Simulation summary

orthorhombic ZrTi3Pd2 (Amm2, no. 38) | RPA@r2SCAN | alloy formation enthalpy from the I4/mmm parent compounds Zr2Pd and Ti2Pd: 20.33 meV atom⁻¹